DFT results

With r2SCAN, we obtain for orthorhombic BaY2O4 (Pnma) an enthalpy of formation of -3.58 eV per atom.